[HSE06 on r2SCAN geometries] low-density amorphous structure of InGaZnO4 at 5.53 grams per cubic centimetre, O atom (bonded to 1 In and 2 Ga; 3.46 Å from the defect) at an O vacancy (charge 0; the missing O was bonded to 1 Ga and 2 Zn; nearest metals Ga at 1.4 Å, Zn at 1.8 Å, Ga at 2.9 Å, Zn at 3.1 Å and Ga at 3.8 Å) (remark: such values missed their lab check; a learned potential made the glass): electric quadrupole coupling constant C_Q of the O-17 nucleus = 5.69 MHz